Calculated properties

Ni3PtSi4 [Pmc21] / PBE / average DOS within approximately ±0.4 eV of the Fermi level: 0.277 states/eV per atom
Ni2AsBr [P-4m2], +3.6% uniaxial strain along [100] / r2SCAN / volume per atom: 18.9 Å³/atom
Al10TiW [P312], -3% uniaxial strain along [0001] / PET-OMAD-S (machine-learned potential) / ΔE vs. the undeformed cell: 9.152 meV per atom / applied uniaxial stress (σ > 0 for tension): -6.179 GPa
TiNbSr2O6 [P4/mmm], +1% biaxial strain in the (001) plane / PBEsol / strain perpendicular to the (001) plane: -0.512 %
Ti2Si3C5 [P3m1] / LDA / calculated direct band gap: 1.104 eV
WTa [Cmmm], +1% uniaxial strain along [010] / PBE / volume per atom: 17.1 Å³/atom
CoLa2GeO6 [P4/mmm] / PBEsol / ΔEf: -2.45 eV/atom
GeSi2O6 [C2], -0.8% uniaxial strain along [001] / PBEsol / ΔE vs. the undeformed cell: 0.288 meV per atom / applied uniaxial stress (σ > 0 for tension): -0.736 GPa